[DFT (r2SCAN)] Cu (copper) in Fm-3m, No. 225, Si-O pair (Si on Cu's site and interstitial O), 108-site supercell, pair separation 4.02 Å, 1 common host neighbor, O coordinated by 6 Cu: nearest O–Cu separation = 1.96 Å